First-principles data

| Compound | Symmetry | Functional | Electron mass (at 16° from a) [m_e] | Electron mass (at 16° from the normal to the ab plane) [m_e] | Electron mass (along b) [m_e] |
|---|---|---|---|---|---|
| Na2Li2ZrO4 | C2/m | r2SCAN | 0.59 | 0.69 | 0.83 |